First-principles data

According to RPBE on r²SCAN geometries, V on Ni's site in amorphous Ni55W45 (mean over sites) (remark: not checked against measurements; a learned potential made the glass; only 1 site gave a value; sites were chosen for an easy hop of the host's atom) has a hopping barrier to a neighbouring vacant Ni site of 0.13 eV.